PBE+D3(BJ) run on laitakarite (Bi4Se3), +3% biaxial strain in the (11-20) plane, other dimensions held finished: calculated band gap = 0.00 eV
HSE06@PBE run on In3O6Sb [R3] finished: calculated band gap = 2.19 eV